Computed values

formula & space group & system & functional & result \\
\hline
SrAl4O7 & C2/c & +1% biaxial strain in the (001) plane & CHGNet 0.3.0+D3(BJ) (machine-learned potential) & E_strain 1.357 meV atom⁻¹; avg. in-plane stress (+ = tension) 1.606 GPa \\
MgAs2O6 & P-31m, no. 162 & - & LDA & V/N 10.0 Å3/atom \\